Task: estimate the r2SCAN result for a dilute Hf substitutional on Fe in CuAl2-type iron hemiboride (remark: with a chemical potential of -0.19 eV for the replaced atom).
Answer: heat of solution from its element 0.80 eV

Task: estimate the r2SCAN result for an isolated Rh solute atom in Al$_{3}$C$_{5}$Hf$_{3}$ (space group P6$_{3}$/mmc) (remark: it replaces Al; with a chemical potential of -0.42 eV for the replaced atom).
Answer: heat of solution from its element 2.08 eV

Task: estimate the r2SCAN result for an isolated Cu solute atom in Ag$_{8}$Ca$_{3}$ (space group Im$\bar{3}$m) (remark: it replaces Ag; with a chemical potential of -0.1 eV for the replaced atom).
Answer: heat of solution from its element 0.22 eV

Q: What does r2SCAN give for a dilute Rh solute in δ-WN (space group P-6m2) (remark: it replaces W; with a chemical potential of 0.0 eV for the replaced atom)?
A: The heat of solution from its element is -0.17 eV.